DFT results

r2SCAN+rVV10 predicts that Ni3Se4 (space group R-3m) has a ΔEf of -0.28 eV/atom. DFT-PBEsol gives InSbSe2 (space group C2/m) a ΔEf of -0.31 eV/atom. DFT (r2SCAN) predicts that MnS3Sc (space group Pnma, #62) has a ΔEf of -1.49 eV/atom. hybrid DFT (HSE06) predicts that Cu2NiSn4 (space group C2/m, #12) has a ΔEf of -0.09 eV/atom. DFT (r2SCAN) gives Pb3SSnTe3 (space group Cm, #8) a ΔEf of -0.47 eV/atom. OFR2 gives La2PbRu2Si (space group P4mm, #99) (remark: doubtful: it includes the strain energy of another functional's geometry) a ΔEf of -0.53 eV/atom. hybrid DFT (HSE06) predicts that Al5GaInN7 (space group R3m, #160) has a ΔEf of -1.06 eV/atom. OFR2 predicts that Fe7Al2 (space group P-3m1) (remark: doubtful: it includes the strain energy of another functional's geometry) has a ΔEf of -0.18 eV/atom. vdW-DF3-opt2 predicts that CaAgSb (space group P-6m2) has a ΔEf of -0.68 eV/atom. SevenNet-0 (machine-learned potential) predicts that Mn4MoTi3 (space group Fmmm, #69) has a ΔEf of -0.34 eV/atom. SCAN+rVV10 predicts that Cs2Cu2HfSe4 (space group P1, #1) (remark: doubtful: it includes the strain energy of another functional's geometry) has a ΔEf of -1.01 eV/atom. DFT-PBEsol gives Cu2Ni (space group P-3m1, #164) a ΔEf of 0.00 eV/atom. PET-MAD-S 1.6 (machine-learned potential) gives C7Ge8Sn (space group P3m1, #156) (remark: doubtful: it includes the strain energy of another functional's geometry) a ΔEf of 0.78 eV/atom. rev-vdW-DF2 predicts that Sn3Se5Te (space group R3) has a ΔEf of -0.29 eV/atom. DFT (r2SCAN) gives Au4Ni4Zr (space group I4/mmm, #139) a ΔEf of -0.09 eV/atom. SevenNet-0 (machine-learned potential) predicts that Hg3ZnS2Te2 (space group P3m1) has a ΔEf of -0.24 eV/atom. DFT (LDA) predicts that BrHHfSe (space group R3m, #160) has a ΔEf of -1.33 eV/atom. MS2 gives NiV (space group P4/nmm, #129) (remark: doubtful: it includes the strain energy of another functional's geometry) a ΔEf of -0.16 eV/atom. MACE-MPA-0 (machine-learned potential) predicts that CdPtZn7 (space group Fmm2, #42) has a ΔEf of -0.12 eV/atom. r2SCAN-L gives MoS8WZr2 (space group P3m1, #156) (remark: doubtful: it includes the strain energy of another functional's geometry) a ΔEf of -1.15 eV/atom. DFT (LDA) gives ordered Hf0.75Ti0.25O2 (space group Pm-3m, #221) a ΔEf of -3.81 eV/atom. WC predicts that BaPbPt (space group P2_13, #198) (remark: doubtful: it includes the strain energy of another functional's geometry) has a ΔEf of -0.62 eV/atom. DFT (r2SCAN) predicts that InRh6V (space group P4/mmm, #123) has a ΔEf of -0.33 eV/atom. OFR2 gives Ti5In4Si (space group P4/mmm) (remark: doubtful: it includes the strain energy of another functional's geometry) a ΔEf of -0.29 eV/atom. RPA@r2SCAN gives B2CoNi (space group Amm2, #38) (remark: doubtful: it includes the strain energy of another functional's geometry) a ΔEf of -0.20 eV/atom. vdW-DF2 predicts that S5TeVW2 (space group P3m1, #156) (remark: doubtful: it includes the strain energy of another functional's geometry) has a ΔEf of -0.63 eV/atom. DFT-PBEsol predicts that GaLaPtSi (space group Cmcm, #63) has a ΔEf of -1.02 eV/atom. DFT-PBEsol predicts that RuCo2CuNiAl5 (space group Amm2) has a ΔEf of -0.56 eV/atom. BEEF-vdW predicts that Ge2Hf3SiZr3 (space group P-62m, #189) has a ΔEf of -0.63 eV/atom. MACE-MPA-0+D3(BJ) (machine-learned potential) gives Cd2Pb2S3Se (space group R3m, #160) a ΔEf of -0.61 eV/atom. RPA@r2SCAN gives HfZrS3Se (space group Cm) a ΔEf of -1.74 eV/atom. In the lab, BiI (C2/m) shows a formation enthalpy of -13.33 kcal/mol (298 K). rev-vdW-DF2 gives bismuth monoiodide (BiI) (space group Pm-3m, #221) a ΔEf of -0.02 eV/atom.